First-principles data

When adsorbed CCO on Mo(321) is calculated with rev-vdW-DF2, the shortest C–Mo bond length between adsorbate and surface is 2.11 Å, the shortest O–Mo bond length between adsorbate and surface is 2.08 Å, the intra-adsorbate C–C bond length is 1.40 Å and the r(C–O) within the adsorbate is 1.37 Å.